Simulation summary

MgAlPO₄F₂ (Pna2₁, orthorhombic) by G0W0 from r²SCAN, before the exciton -> calculated QP gap E_g (G₀W₀, no e–h interaction) 10.10 eV
ordered Sr₀.₅Ca₀.₅SiF₆ (P4̄2m, tetragonal) by G0W0 from r²SCAN, before the exciton -> calculated QP gap E_g (G₀W₀, no e–h interaction) 12.57 eV
2H-AlAgO₂ by G0W0 from r²SCAN, before the exciton -> calculated QP gap E_g (G₀W₀, no e–h interaction) 2.94 eV
Al₅In₄Be₄LiSi₆N₂₀ (Pc, monoclinic) by G0W0 from r²SCAN, before the exciton -> calculated QP gap E_g (G₀W₀, no e–h interaction) 4.99 eV